Calculated properties

rVV10 predicts that SnPtMo2S8 (P-6m2) has an E_f of -0.4 eV per atom.
r2SCAN+D3(BJ)-ATM predicts that BaSrAg2Se3 (Cm) (remark: doubtful: it includes the strain energy of another functional's geometry) has an E_f of -1.4 eV per atom.
PBEsol+SOC gives TaTi3C2N2 (P-6m2) (remark: doubtful: it includes the strain energy of another functional's geometry) an E_f of -1.2 eV per atom.
r2SCAN predicts that CaTeF6 (Fm-3m) has an E_f of -2.9 eV per atom.
AM05 gives cubic VPt2Al (#225) an E_f of -0.6 eV per atom.
r2SCAN+D3(BJ) predicts that tetragonal AlAsO4 (#141) has an E_f of -2.0 eV per atom. When AlAsO4 (P3121) is measured, the formation enthalpy is -1431.1 kJ/mol (298.15 K).
PBEsol predicts that rhombohedral KRhSe2 (#166) has an E_f of -0.7 eV per atom.
HSE06 gives NbPd6Ga (P4/mmm) (remark: doubtful: it includes the strain energy of another functional's geometry) an E_f of -0.6 eV per atom.
LDA predicts that TaMo3C2N2 (P3m1) (remark: doubtful: it includes the strain energy of another functional's geometry) has an E_f of -0.7 eV per atom.
PET-OMat-S (machine-learned potential) gives trigonal In5BAs2Sb4 (#156) an E_f of 0.1 eV per atom.
r2SCAN+SOC predicts that Cs2LiAlCl6 (P-3m1) (remark: doubtful: it includes the strain energy of another functional's geometry) has an E_f of -2.1 eV per atom.
MS1 gives tetragonal ordered Cd0.8Hg0.2Te (#82) (remark: doubtful: it includes the strain energy of another functional's geometry) an E_f of -0.4 eV per atom.
PBEsol gives cubic ScNi4Au (#216) an E_f of -0.4 eV per atom.
r2SCAN+D3(BJ)-ATM predicts that tetragonal LuTi2TaO8 (#119) (remark: doubtful: it includes the strain energy of another functional's geometry) has an E_f of -3.3 eV per atom.
r2SCAN+rVV10 predicts that trigonal Zr2SnSe3Te3 (#156) has an E_f of -1.0 eV per atom.
mBEEF predicts that orthorhombic Ti6HfTa2In3 (#65) has an E_f of -0.2 eV per atom.
rVV10 predicts that monoclinic ZnPS3 (#12) has an E_f of -0.5 eV per atom.
HSE06 predicts that monoclinic Rb2CuAgZn2Se4 (#12) has an E_f of -0.8 eV per atom.
SevenNet-l3i5 (machine-learned potential) gives BaGeTeO6 (P-6c2) an E_f of -1.8 eV per atom.
vdW-DF2 gives hexagonal Ti3Ir2Ga3 (#189) (remark: doubtful: it includes the strain energy of another functional's geometry) an E_f of -0.5 eV per atom.
SevenNet-l3i5 (machine-learned potential) gives monoclinic K4Pd2SO5 (#8) an E_f of -0.7 eV per atom.
rVV10 gives trigonal Sn2PtSe6 (#164) an E_f of -0.3 eV per atom.
LDA gives trigonal PbSi5C4Ge2 (#156) (remark: doubtful: it includes the strain energy of another functional's geometry) an E_f of 0.4 eV per atom.
PBEsol predicts that tetragonal SrPt2GaAl (#119) has an E_f of -0.9 eV per atom.